vanadium zinc nitride (V3Zn2N) (space group P4132) was studied in r2SCAN, where its reflectance (450 nm) equals 53 %, its reflectance (550 nm) equals 52 %, its reflectance (633 nm) equals 56 % and its reflectance (650 nm) equals 57 %.
Within r2SCAN, the Tb-Ni-Al compound TbNiAl (space group P-62m) is found to have a reflectance (450 nm) of 54 %, a reflectance (550 nm) of 55 %, a reflectance (633 nm) of 52 % and a reflectance (650 nm) of 52 %.
Within r2SCAN, Y2Cu2Ga3 (space group Cmcm) is found to have a reflectance (450 nm) of 46 %, a reflectance (550 nm) of 47 %, a reflectance (633 nm) of 48 % and a reflectance (650 nm) of 49 %.
calcium iridium germanide (Ca2Ir3Ge) (space group R-3m) was studied in r2SCAN, where its reflectance (450 nm) equals 60 %, its reflectance (550 nm) equals 69 %, its reflectance (633 nm) equals 68 % and its reflectance (650 nm) equals 68 %.
Within r2SCAN, the Zr-Co-Ni compound Zr2Co3Ni (space group R-3m) is found to have a reflectance (450 nm) of 57 %, a reflectance (550 nm) of 59 %, a reflectance (633 nm) of 62 % and a reflectance (650 nm) of 62 %.
Ca5Au4Zn (space group P4/mmm) was studied in r2SCAN, where its reflectance (450 nm) equals 44 %, its reflectance (550 nm) equals 41 %, its reflectance (633 nm) equals 69 % and its reflectance (650 nm) equals 72 %.
Within r2SCAN, Zr5TaSb2 (space group I4/mcm) is found to have a reflectance (450 nm) of 47 %, a reflectance (550 nm) of 53 %, a reflectance (633 nm) of 55 % and a reflectance (650 nm) of 54 %.
the Y-Ga-Al compound Y4GaAl12 (space group Im-3m) was studied in r2SCAN, where its reflectance (450 nm) equals 64 %, its reflectance (550 nm) equals 71 %, its reflectance (633 nm) equals 71 % and its reflectance (650 nm) equals 70 %.
Within r2SCAN, the Mg-Pd-Ga compound Mg2Pd4Ga3 (space group C2/m) is found to have a reflectance (450 nm) of 46 %, a reflectance (550 nm) of 59 %, a reflectance (633 nm) of 69 % and a reflectance (650 nm) of 70 %.
Within r2SCAN, the Co-Ni-Al compound CoNiAl2 (space group P4/mmm) is found to have a reflectance (450 nm) of 41 %, a reflectance (550 nm) of 40 %, a reflectance (633 nm) of 43 % and a reflectance (650 nm) of 44 %.
Within r2SCAN, the Cu-Ag-Au compound Cu4Ag2Au5 (space group C2/m) is found to have a reflectance (450 nm) of 52 %, a reflectance (550 nm) of 63 %, a reflectance (633 nm) of 76 % and a reflectance (650 nm) of 80 %.
LaYAu2Ge2 (space group P3m1) was studied in r2SCAN, where its reflectance (450 nm) equals 46 %, its reflectance (550 nm) equals 59 %, its reflectance (633 nm) equals 63 % and its reflectance (650 nm) equals 64 %.
Within r2SCAN, americium silver zinc phosphide (AmAgZnP2) (space group P3m1) is found to have a reflectance (450 nm) of 35 %, a reflectance (550 nm) of 35 %, a reflectance (633 nm) of 31 % and a reflectance (650 nm) of 31 %.
the Mg-Ir-Ga compound Mg2Ir3Ga2 (space group R-3m) was studied in r2SCAN, where its reflectance (450 nm) equals 55 %, its reflectance (550 nm) equals 63 %, its reflectance (633 nm) equals 65 % and its reflectance (650 nm) equals 65 %.
K4Ag3Cl10 (space group I4/mmm) was studied in r2SCAN+rVV10, where its reflectance (450 nm) equals 2 %, its reflectance (550 nm) equals 9 %, its reflectance (633 nm) equals 29 % and its reflectance (650 nm) equals 32 %.
rubidium nickel bromide (Rb2NiBr6) (space group Fm-3m) was studied in r2SCAN+U+rVV10, where its reflectance (450 nm) equals 16 %, its reflectance (550 nm) equals 14 %, its reflectance (633 nm) equals 6 % and its reflectance (650 nm) equals 6 %.
Within r2SCAN, the La-Ir-Ga compound La5IrGa2 (space group Pbam) is found to have a reflectance (450 nm) of 47 %, a reflectance (550 nm) of 56 %, a reflectance (633 nm) of 57 % and a reflectance (650 nm) of 57 %.
Within r2SCAN, rhodium copper germanide (RhCuGe2) (space group Pmc21) is found to have a reflectance (450 nm) of 55 %, a reflectance (550 nm) of 56 %, a reflectance (633 nm) of 56 % and a reflectance (650 nm) of 57 %.
the Ti-Mn-Cu-In compound TiMnCu4In2 (space group P4/mmm) was studied in r2SCAN, where its reflectance (450 nm) equals 49 %, its reflectance (550 nm) equals 47 %, its reflectance (633 nm) equals 47 % and its reflectance (650 nm) equals 47 %.
Within r2SCAN, La3Au2Ga3 (space group Cmcm) is found to have a reflectance (450 nm) of 48 %, a reflectance (550 nm) of 52 %, a reflectance (633 nm) of 52 % and a reflectance (650 nm) of 52 %.
lanthanum indium silicide (La2In3Si2) (space group C2/m) was studied in r2SCAN, where its reflectance (450 nm) equals 55 %, its reflectance (550 nm) equals 58 %, its reflectance (633 nm) equals 60 % and its reflectance (650 nm) equals 61 %.
the Ti-V-Fe compound TiV4Fe5 (space group P4/mmm) was studied in r2SCAN, where its reflectance (450 nm) equals 52 %, its reflectance (550 nm) equals 47 %, its reflectance (633 nm) equals 49 % and its reflectance (650 nm) equals 49 %.
Within r2SCAN, palladium platinum germanide (PdPt6Ge) (space group Fmmm) is found to have a reflectance (450 nm) of 62 %, a reflectance (550 nm) of 67 %, a reflectance (633 nm) of 70 % and a reflectance (650 nm) of 71 %.
Within r2SCAN, the Y-Rh-Pt compound Y2RhPt (space group P4/mmm) is found to have a reflectance (450 nm) of 35 %, a reflectance (550 nm) of 49 %, a reflectance (633 nm) of 58 % and a reflectance (650 nm) of 59 %.
the Sr-Ag-Sn compound Sr2AgSn3 (space group Cm) was studied in r2SCAN, where its reflectance (450 nm) equals 56 %, its reflectance (550 nm) equals 54 %, its reflectance (633 nm) equals 53 % and its reflectance (650 nm) equals 53 %.
Within r2SCAN, Cu2PdSe3 (space group C2/m) is found to have a reflectance (450 nm) of 40 %, a reflectance (550 nm) of 45 %, a reflectance (633 nm) of 57 % and a reflectance (650 nm) of 57 %.
Within r2SCAN, strontium zinc gallium germanide (SrZn2GaGe) (space group Imm2) is found to have a reflectance (450 nm) of 59 %, a reflectance (550 nm) of 56 %, a reflectance (633 nm) of 48 % and a reflectance (650 nm) of 48 %.
Zr2Ni6Cu (space group C2/m) was studied in r2SCAN, where its reflectance (450 nm) equals 55 %, its reflectance (550 nm) equals 57 %, its reflectance (633 nm) equals 63 % and its reflectance (650 nm) equals 64 %.
Within r2SCAN, Zr4BiSbAs2 (space group P-6m2) is found to have a reflectance (450 nm) of 48 %, a reflectance (550 nm) of 46 %, a reflectance (633 nm) of 47 % and a reflectance (650 nm) of 47 %.
Within r2SCAN, the Co-Pd-Al compound CoPdAl2 (space group P4/mmm) is found to have a reflectance (450 nm) of 36 %, a reflectance (550 nm) of 34 %, a reflectance (633 nm) of 37 % and a reflectance (650 nm) of 39 %.
Within r2SCAN, the Sc-Ni-Zn compound Sc3Ni2Zn3 (space group P-62m) is found to have a reflectance (450 nm) of 53 %, a reflectance (550 nm) of 54 %, a reflectance (633 nm) of 59 % and a reflectance (650 nm) of 61 %.
the Ti-Ta-Al compound Ti3TaAl2 (space group P-3m1) was studied in r2SCAN, where its reflectance (450 nm) equals 53 %, its reflectance (550 nm) equals 53 %, its reflectance (633 nm) equals 54 % and its reflectance (650 nm) equals 54 %.